First-principles data

Al2AsSb (P-4m2), +1.5% biaxial strain in the (001) plane by r2SCAN -> hole effective mass mh* harmonically averaged over directions 0.212 m₀, strain energy 3.577 meV atom⁻¹, mean in-plane stress (negative in compression) 1.460 GPa
InP by PBEsol -> hole effective mass mh* harmonically averaged over directions 0.110 m₀ [lab value: hole mass 0.64 m_e (density-of-states)]
wurtzite Si₀.₅Ge₀.₅, -1.6% (0001) biaxial strain by GFN1-xTB (tight binding) -> hole effective mass mh* harmonically averaged over directions 0.278 m₀, strain energy 6.365 meV atom⁻¹, mean in-plane stress (negative in compression) -2.821 GPa
LiBGeO4 (I-4) by WC (remark: doubtful) -> hole effective mass mh* harmonically averaged over directions 3.917 m₀
cristobalite-like BPO₄ by PBEsol (remark: doubtful) -> hole effective mass mh* harmonically averaged over directions 3.679 m₀
w-BN by mBJ -> hole effective mass mh* harmonically averaged over directions 0.713 m₀
antifluorite Rb₂Se (Fm3̄m), -1.2% (001) biaxial strain by r2SCAN (remark: doubtful) -> hole effective mass mh* harmonically averaged over directions 2.555 m₀
CdZnS2 (P63mc), on the lattice of HgZnS2 by PBEsol -> hole effective mass mh* harmonically averaged over directions 0.368 m₀